Computed values

Hf3N2 (#164) | r2SCAN meta-GGA | density of states at the Fermi energy: 0.51 per eV per atom
Zr5Sn3B (P63/mcm) | r2SCAN meta-GGA | electronic density of states N(E_F) with SO coupling: 0.54 per eV per atom
TaNi3Pd2 (Cmmm) | r2SCAN meta-GGA | Pd quadrupolar coupling constant C_Q (absolute value): 80.9 MHz | highest nuclear quadrupole resonance frequency of palladium: 24.2 MHz
Ba6Sr3Mg (P21/m) | r2SCAN meta-GGA | volume: 57.4 Å³/atom